Simulation summary

| Crystal | Case | Functional | Remark | Result |
|---|---|---|---|---|
| hydrogen interstitial in a-Ga₂O₃ | 180-atom sample no. 4 | r2SCAN + transition-state theory | a learned potential made the glass; the activation energy is too high, to judge by measurements | log10 of the defect's diffusivity in cm²/s (charge +1, at 100 °C) -16.6; log10 of the defect's diffusivity in cm²/s (charge +1, at 200 °C) -13.5; log10 of the defect's diffusivity in cm²/s (charge +1, at 300 °C) -11.6; log10 of the defect's diffusivity in cm²/s (charge +1, at 400 °C) -10.2 |
| InGaZnO₄ (amorphous, low density, 5.53 g/cm³) | Zn atom (bonded to 4 O at 1.94 to 2.02 Å) (the higher in coupling of 2 such), defect-free, quenched sample 7 | HSE06 on r2SCAN geometries | such values missed their lab check; a learned potential made the glass | quadrupole coupling C_Q of ⁶⁷Zn 23.1 MHz |
| TaOI + I⁻ channel of DEA to gaseous TaOI₂ | - | PBE0-D3(BJ)//ωB97X-D3(BJ) | not checked against measurements; a ground state's spin is unsure | thermochemical threshold energy at 0 K 0.80 eV |
| amorphous mixed oxide of indium, gallium and zinc in the atomic proportions 4:2:3 | O atom (bonded to 3 In; 2.79 Å from the defect) at an O vacancy holding one H (charge +1; as H on metal; the missing O was bonded to 3 In; nearest metals In at 2.0 Å, In at 2.5 Å, Zn at 2.8 Å, In at 2.9 Å and In at 3.3 Å) | r2SCAN | not checked against measurements; a learned potential made the glass; without the cell's charged background, about 0.2 eV higher per unit of positive charge; with the core hole its sign may differ | initial-state O 1s binding-energy shift (relative to its element's mean in the defect-free film) -0.11 eV; initial-state O 1s binding-energy shift (relative to the same atom without the defect) 0.07 eV |